DD-PBE0 on HSE06 geometries gives the titanium-oxygen pair (Ti_Zr–O_i) in baddeleyite (ZrO2) (charge -1, spin 1/2, about C1 symmetry, nucleus: Zr with 7 O at 2.06 to 2.28 Å, 3.2 Å from the atom with the most spin) (remark: this charge is never the stable one; the isotropic part is numerically unsure by about 3 MHz; the isotropic part lacks core polarization) a ⁹¹Zr Fermi contact term A_iso of 6.13 MHz.